Simulation summary

Zn<sub>3</sub>Ta<sub>2</sub>O<sub>8</sub> (C2/c, #15), temperature: 50, grain: 3
functional: r2SCAN
c-axis lattice thermal conductivity at 50 K from the Boltzmann transport equation with r2SCAN: 79.43 W/(m K)